formula  system  theory  remark  QTAIM charge of the Cu atom [e]  combined Bader charge of the ligands [e]  outward displacement of the Cu atom [Å]  shortest surface bond of the Cu atom [Å]  number of bonds still linking the Cu atom to the surface
adatom-bearing Cu(111)  added Cu atom (originally bonded to 3 Cu) carrying 2 acac, 1.37 nm² supercell  r2SCAN+rVV10  crowded by its periodic images  0.65  -1.41  0.07  2.39  3